Calculated properties

Compound	Space group	Functional	Remark	Theoretical E_gap [eV]
tetragonal GaO4Os	I41md, tetragonal	HSE06	-	1.31
triclinic AlGaSeTe3Zn	P1, triclinic	HSE06	-	2.14
rhombohedral BiEr3Na4S8	R-3m, rhombohedral	HSE06	4f levels left out	3.20
trigonal AlF6LiMg	P321, trigonal	GW (G₀W₀@r2SCAN)	-	13.58
monoclinic Cu3Ga8Zn2	P2/m, monoclinic	r²SCAN	-	0.00
rhombohedral La3O6Sn	R-3, rhombohedral	HSE06	-	3.31
orthorhombic Cu5Pt5Sr2	Pmmm, orthorhombic	r²SCAN	-	0.00
monoclinic C10H8Cu2N8	P21/c, monoclinic	HSE06	-	1.83
TlSbO3	P-31c	HSE06	-	3.24
cubic Br6Fr2NaNd	Fm-3m, cubic	HSE06	4f levels left out	5.31
monoclinic KO7Pu2	Pm, monoclinic	r2SCAN+U	-	1.13
monoclinic F7NbRb2	C2/c, monoclinic	r²SCAN	-	5.35